Calculated properties

CH$_{2}$CH$_{2}$I(ads) on CH$_{2}$CHCH$_{2}$-precovered Mo(110) with a CH$_{2}$CHCH$_{2}$ areal density of 2.7 × 10^14 cm⁻², supercell area of 1.12 nm² by r2SCAN+rVV10//rev-vdW-DF2 (remark: the same calculation in rev-vdW-DF2 missed its lab check on clean surfaces) => ΔE$_{form}$ with CH$_{4}$, HI and H$_{2}$ gases as the energy reference 0.98 eV
AuAl2 (Fm-3m), fluorite-type structure, in tension along [100], other stresses relaxed by DFT-r2SCAN (remark: past the first instability in r2SCAN) => spacing of the Al-Al neighbours stretched most by the load at 32.5% strain in tension 3.979 Å, spacing of the Al-Al neighbours stretched most by the load at 35% strain in tension 4.054 Å, spacing of the Al-Al neighbours stretched most by the load at 37.5% strain in tension 4.129 Å, spacing of the Al-Al neighbours stretched most by the load at 40% strain in tension 4.204 Å
hydroxylated (-111)-oriented monoclinic HfO$_{2}$ surface with 2.3 × 10¹⁴ terminal and 2.3 × 10¹⁴ bridging OH per cm², band of the Hf-Cl stretch of Cl bonded to Hf (one mode per cell) at the reacting site after the step O-H* + O-HfCl3* → (O)2HfCl2* + HCl (earlier: HfCl4 binds at O-H and loses Cl as HCl), 1.3 nm² surface cell by rev-vdW-DF2 (remark: the product may have lower forms) => mean bond distance of the stretching bonds 2.357 Å
reaction Al(CH3)* → Al* + CH3* on Al-terminated Al3Ti(110) by rev-vdW-DF2 (remark: this method missed its lab check) => reaction barrier measured from the adsorbed reactant 1.08 eV
otherwise clean GaAs(110), reaction CH3* + H* → CH4(g) (recombinative desorption) at two bonded surface atoms (Ga-CH3 and As-H), 1.35 nm² cell by HSE06-D3(BJ)//r2SCAN+rVV10 (remark: r2SCAN+rVV10 missed its lab check on barriers; a higher saddle may lie on the way) => activation energy barrier (E$_{a}$) 1.62 eV, ΔE‡_rev (adsorbed products) 1.93 eV
monoclinic ZrO2 (P21/c), interstitial O, charge 0, at a 3-fold site of O, C1 symmetry, atom: the defect's O, with 1 O and 3 Zr as neighbours by DFT-r2SCAN => largest eigenvalue of the on-site force-constant matrix (all other atoms held fixed) 27.2 eV/Å², on-site force constant along the intermediate principal axis (all other atoms fixed) 9.90 eV/Å², lowest eigenvalue of the single-atom Hessian (all other atoms frozen) 4.71 eV/Å²
Si-I, substitutional F atom (F$_{Si}$), defect charge +1, F in a relaxed off-site position, scattering by free carriers excluded, 1e20 defects per cm³ by HSE06 (partly with r2SCAN force constants) + T-matrix and Boltzmann transport (remark: the same calculation in r2SCAN missed its lab check on dopants that give free carriers; from a small supercell, whose images affect the defect strongly; rough, as an atom is too loosely held to be harmonic; rough, as it relaxed to another structure than r2SCAN's; that move may be an artifact of one k-point; rough, as its distortion may be an artifact of one k-point) => κ$_{lat}$ at room temperature with the defects modeled as pure mass disorder 166 W/(m·K), κ$_{L}$ (300 K, defect IFC perturbation only) 31.2 W/(m·K)
gaseous NI2⁺, triplet, cation of: nitrogen diiodide by ωB97X-D3(BJ) (remark: a ground state's spin is unsure) => center-to-ligand N-I separation 1.904 Å, I–N–I angle 145 degrees
adsorbate-free Cu(111), Mg atom (bonded to 4 C, and to 4 Cu of the surface) of intact adsorbed MgCp2, coverage 1.14 × 10¹⁴ cm⁻² by r2SCAN ΔSCF on r2SCAN+rVV10 geometries (remark: not checked against measurements; partly dissociated, with a bond stretched by over 18%; at best metastable, as a reacted form is lower) => core-level Mg 2p3/2 binding-energy shift (relative to Mg bonded to 10 C in gaseous MgCp2, after adding the adsorbate-free surface's work function) -1.79 eV, initial-state part of the Mg 2p3/2 shift (relative to Mg bonded to 10 C in gaseous MgCp2, after adding the adsorbate-free surface's work function) 1.01 eV, final-state (screening) part of the Mg 2p3/2 shift (relative to Mg bonded to 10 C in gaseous MgCp2, after adding the adsorbate-free surface's work function) -2.80 eV
ZnInGaO$_{4}$ (R3m), Ce-on-Zn substitution (Ce$_{Zn}$) by DFT-HSE06 (remark: not checked against measurements) => 0–0 transition energy for hole capture starting from charge state +1 2.21 eV, structural relaxation energy after a defect of charge +1 captures a hole 1.10 eV, average phonon energy for hole capture in charge state +1 69 meV, HR factor S, lower limit (h⁺ capture, charge state +1) 15.9, classical hole capture barrier from the configuration coordinate diagram (initial charge +1) 0.28 eV, PL peak position for radiative hole capture by the +1 charge state 1.11 eV
a-Si$_{3}$N$_{4}$ with 4.3 NH$_{2}$/nm² and 4.3 NH/nm², tris(acetylacetonato)ruthenium adsorbed on a full inhibitor layer of acetic acid (bound by AcOH + NH2* → C2H3O2* + NH3; 4.3 per nm²), surface cell area 1.16 nm² by optB88-vdW//r2SCAN+rVV10 (remark: not checked against measurements; crowded by its periodic images; one patch of a glass that a learned potential made; the slab has a lower form) => molecular E$_{ads}$, negative for exothermic adsorption -1.30 eV
amorphous In-Ga-Zn-O (In:Ga:Zn = 2:1:1), O atom (bonded to 1 In, 1 Ga and 1 Zn; 3.05 Å from the defect) at an O vacancy (charge 0; the missing O was bonded to 1 In and 2 Ga; nearest metals Ga at 1.6 Å, Ga at 1.6 Å, In at 2.1 Å, Zn at 3.2 Å and In at 3.2 Å) by HSE06 on r2SCAN geometries (remark: such values missed their lab check; a learned potential made the glass) => ¹⁷O quadrupole coupling C_Q (eQV_zz/h) 6.06 MHz